DFT results

| Formula | Symmetry | Case | Method | Result | experimental value |
|---|---|---|---|---|---|
| Zn2V3MnO8 | R-3m | -1.5% biaxial strain in the (0001) plane | HSE06 | calculated electronic band gap 0.0 eV | - |
| chalcopyrite-type ZnSiP2 | - | +1.6% biaxial strain parallel to (001) | HSE06 | calculated electronic band gap 1.8 eV | unstrained ZnSiP2 (chalcopyrite, I-42d): band gap 2.07 eV (pseudodirect) |
| TaV5O12 | C2/m | - | PET-OMat-S (machine-learned potential) | softest optical mode frequency at q = 0 (negative if unstable) 41.15 cm-1 | - |
| BaCoCu2 | R-3m, no. 166 | - | r2SCAN+rVV10 | volume per atom 21 Å³ per atom | - |
| PdPtGe | P63mc, no. 186 | - | MACE-MPA-0 (machine-learned potential) | softest optical mode frequency at q = 0 (negative if unstable) 74.05 cm-1 | - |
| ordered Hf0.5Ti0.5Rh3 | P4/mmm, no. 123 | +1.2% biaxial strain parallel to (001) | r2SCAN | volume per atom 15 Å³ per atom | - |
| C14H30Cl2N4O8 | P1, no. 1 | - | M05-2X | calculated electronic band gap 8.8 eV | - |
| Sc6CN2 | C2/m, no. 12 | - | HSE06 | formation energy from the elements -1.1 eV per atom | - |